First-principles data

| formula | system | method | ¹⁷O principal hyperfine coupling constant (smallest in magnitude) [MHz] | ¹⁷O principal hyperfine coupling constant (middle by magnitude) [MHz] | ¹⁷O A-tensor eigenvalue of largest magnitude [MHz] | A_iso^core(¹⁷O) [MHz] |
|---|---|---|---|---|---|---|
| baddeleyite-type HfO2 | Li–Al defect pair (Li_i–Al_Hf), charge +1, spin 1/2, about C1 symmetry, nucleus: O with 1 Al at 1.90 Å, 1 Li at 1.92 Å, 1 O at 2.17 Å and 2 Hf at 2.20 to 2.74 Å, with the most spin | HSE | 26.8 | 27.5 | -225 | 71.8 |